amorphous Si3N4 with 4.3 NH2 and 4.3 NH per nm², O atom (in CH3O3S; bonded to S; one of 2 alike) of reacted MeSO3H (split into CH3O3S (on Si) and H (on N)), coverage 0.86 per nm² / HSE06 ΔSCF on r2SCAN+rVV10 geometries (remark: its lab check passed, but had no case like this; one small patch, and a learned potential made the glass; the surface is metastable, as it has a lower form; other products may be lower) / core-level O 1s binding energy (from the vacuum level of the adsorbate-free surface, calibrated to one measured line): 536.68 eV
the gas-phase reaction WCl5 → WCl4 + Cl / ωB97M-V//PBE0-D3(BJ) (remark: spin-orbit coupling is treated only roughly) / bond dissociation enthalpy at 298 K: 255.6 kJ/mol / Gibbs energy of reaction at 298 K and 1 bar: 215 kJ/mol / Gibbs energy of reaction at 500 K and 1 bar: 188 kJ/mol / Gibbs energy of reaction at 700 K and 1 bar: 161 kJ/mol